CCSD(T)//ωB97X-D3(BJ) predicts that e + LaOBr → O + LaBr+ + 2e (dissociative ionization, gas phase) (remark: not checked against measurements) has a thermochemical onset at 0 K of 13.52 eV.

HSEsol predicts that F on N's site next to Li on Ga's site in wurtzite GaN (P63mc) (in its lowest form at each charge) (remark: not checked against measurements) has a lowest principal elastic dipole moment at charge 0 (positive sign: defect expands the lattice) of 4.1 eV, a second-largest principal component of the elastic dipole tensor for charge state 0 (positive if the defect expands the lattice) of 5.3 eV and a largest eigenvalue of the defect force-dipole tensor at charge 0 (positive when the defect expands the lattice) of 5.4 eV.

r²SCAN+rVV10 predicts that SiMe2(NMe2)2 adsorbed on Ir(111), with a quarter layer of O in fcc hollows (2×2) (adsorbed as the whole molecule, 0.98 per square nanometre) has an adsorption-induced deformation energy of the surface of 0.05 eV, an E(adsorbate in adsorbed geometry) − E(relaxed free adsorbate) of 0.55 eV, an interaction energy between the distorted adsorbate and distorted surface of -2.25 eV and a ΔE_c,nl on adsorption (nonlocal dispersion term) of -0.85 eV.

ωB97M-V/C-PCM//B3LYP-D4 predicts that the SiON wet-etch step in which HF and H3O⁺ jointly cleave the Si-O bond of the model cluster Si(NH2)2(OH)-OSiH3 in water (with 3 extra water molecules treated explicitly, 1 mol L⁻¹ preassembled etchant, via an associative pathway) (remark: this method missed its lab check) has a relative Gibbs energy of the pre-reactive complex (25 °C, separated reactants as zero) of -31.8 kJ mol⁻¹, a relative Gibbs free energy of TS1 (Si-F bond forming and 2 H transfers, 25 °C, separated reactants set to zero) of -16.9 kJ mol⁻¹, a G(first intermediate, adduct) − G(separated reactants) at 25 °C of -70.2 kJ mol⁻¹, a G(TS2, 2 H transfers) − G(separated reactants) at 25 °C of -63.9 kJ mol⁻¹, a relative Gibbs energy of the adduct INT2 (25 °C, separated reactants as zero) of -119.9 kJ mol⁻¹ and a relative Gibbs energy of the third transition state (Si-O bond formation, 25 °C, separated reactants = 0) of -94.9 kJ mol⁻¹.